Within r2SCAN+rVV10, cubic antiperovskite BiBa3N is found to have a net spin moment of 0.00 μB per atom.

Within r2SCAN+U, PbCo2(HPO3)3 in R3m is found to have a net spin moment of 0.00 μB per atom.

Within r2SCAN meta-GGA, Zn5Te4S in R3m is found to have a net spin moment of 0.00 μB per atom.

Within r2SCAN+rVV10, BiCdO2I in I4mm is found to have a net spin moment of 0.00 μB per atom.

Within r2SCAN meta-GGA, CdAg in P-62m is found to have a net spin moment of 0.00 μB per atom.

Cs2CN2 in C2/m was studied in r2SCAN meta-GGA, where its net spin moment equals 0.00 μB per atom.

RbSnBr3 in Cmcm was studied in r2SCAN+rVV10, where its net spin moment equals 0.00 μB per atom.

Within r2SCAN+rVV10, 2M-tungsten disulfide in C2/m is found to have a net spin moment of 0.00 μB per atom.

Cd2NaCsTe3 in P2221 was studied in r2SCAN+rVV10, where its net spin moment equals 0.00 μB per atom.

NaFeF3 (sodium iron trifluoride) in Cmcm was studied in DFT (PBE), where its net spin moment equals 0.00 μB per atom.

Bi3Mg4Cs in P4/mmm was studied in DFT (PBE), where its net spin moment equals 0.00 μB per atom.

Within r2SCAN meta-GGA, ordered Ba0.5Ca0.5ZrO3 in Pmc21 is found to have a net spin moment of 0.00 μB per atom.